First-principles data

| formula | space group | case | theory | remark | result |
|---|---|---|---|---|---|
| Ga2NP | P-4m2 | S substituting for N, 1 in 8 | PBE | - | calculated energy gap between occupied and unoccupied states 0.000 eV |
| AuBiNi<sub>2</sub> | No. 225 | - | PBEsol | - | cell parameter a 6.271 angstrom; crystal density 14.09 g/cm^3; mean distance to the closest neighbouring atom 2.716 angstrom; shortest interatomic distance 2.716 angstrom |
| SSeW | No. 160 | two-dimensional structure, 1-layer-thick film | CHGNet 0.3.0+D3(BJ) (machine-learned potential) | - | cleavage energy 0.5 J/m^2 |
| Co<sub>3</sub>Ni | No. 123 | - | MACE-MPA-0 (machine-learned potential) | - | lowest optical-branch frequency at the BZ center (negative for an imaginary mode) 146.4 1/cm |
| MgS<sub>3</sub>Se<sub>3</sub>Zn<sub>5</sub> | No. 156 | In<sub>Zn</sub> (site 1 of 5), substituted fraction x = 1/15 | MACE-MPA-0 (machine-learned potential) | - | ΔE<sub>sub</sub> 0.8 eV |
| NiAg3Cu4 | Cm | - | PW91 | - | calculated band-gap energy 0.0 eV |
| AuLuSn | - | slab model of the (110) surface, ~7 Å thick | PBE | - | cell parameter a 4.710 angstrom; cell length b 6.660 angstrom; mean distance to the closest neighbouring atom 2.869 angstrom; geometric thickness (center to center of the outermost atoms) 5.199 angstrom |
| TiMoCo | Ima2 | (010) surface, 5.8 Å film | r²SCAN | - | average DOS within approximately ±0.2 eV of the Fermi level 1.362 states/eV per atom |
| Ti2SiGe3 | C2 | - | PW91 | - | average DOS within approximately ±0.2 eV of the Fermi level 0.370 states/eV per atom |
| B1 ClLi | - | (110) surface, 10.7 Å thin film | HSE06+D3(BJ) | - | VBM depth below vacuum 7.7 eV |
| GeSiSn | No. 8 | - | MACE-MPA-0 (machine-learned potential) | - | atomic volume 26 Å3/atom |
| Mo<sub>2</sub>S<sub>3</sub>Se<sub>3</sub>W | No. 8 | two-dimensional structure, 1-layer-thick film | PET-OMat-S (machine-learned potential) | doubtful: it includes the strain energy of another functional's geometry | formation energy per atom -0.8 eV per atom |
| ordered Si<sub>0.5</sub>Ge<sub>0.25</sub>Sn<sub>0.25</sub> | No. 156 | - | HSEsol | - | calculated E<sub>g</sub> (direct) 0.326 eV |
| BaO<sub>6</sub>SrTi<sub>2</sub> | No. 38 | N<sub>O</sub> (site 2 of 4), 16.7% N doping | PBE | - | total spin moment per cell 1 Bohr magnetons |
| epsilon-FeSi | P213 | (001) surface, 11.2 Å film | rev-vdW-DF2 | doubtful: it includes the strain energy of another functional's geometry | E<sub>surf</sub> 2.7 J/m^2 |
| MgHgGeSe4 | C2 | - | optB88-vdW | - | enthalpy of mixing ΔH<sub>mix</sub> from the I-4 end members Hg<sub>2</sub>GeSe<sub>4</sub> and Mg<sub>2</sub>GeSe<sub>4</sub> -2.230 meV atom⁻¹ |
| ordered Zr<sub>0.5</sub>Ti<sub>0.5</sub>O<sub>2</sub> | No. 12 | (001) surface, 14.5 Å thin film | r²SCAN | - | conduction band minimum below the vacuum level 3.8 eV |
| Au<sub>4</sub>In<sub>4</sub>SbSn<sub>3</sub> | No. 6 | - | MACE-MPA-0 (machine-learned potential) | - | incompressibility 61 GPa |
| CoFeNi | No. 44 | (010) surface, 3.5 Å thin film | MACE-MPA-0 (machine-learned potential) | - | E<sub>surf</sub> 2.2 J/m^2 |
| AlGa<sub>2</sub>InSb<sub>4</sub> | No. 156 | (11-20) surface, 4.4 Å thin film | HSE06+D3(BJ) | - | VBM depth below vacuum 5.5 eV |
| Hg5S3Te2 | R3m | - | PBE | - | atomic volume 31 Å3/atom |
| GeSiO4 | C2221 | (110) surface, 15.2 Å film | PBE | - | conduction band minimum below the vacuum level 4.1 eV |
| CdF<sub>6</sub>Pt | No. 148 | - | SCAN | - | calculated widest gap in the density of states around E<sub>F</sub> 2.693 eV; calculated energy gap between occupied and unoccupied states 2.693 eV |
| YScAlN3 | Imm2 | - | PET-OMat-S+D3(BJ) (machine-learned potential) | - | atomic volume 11 Å3/atom |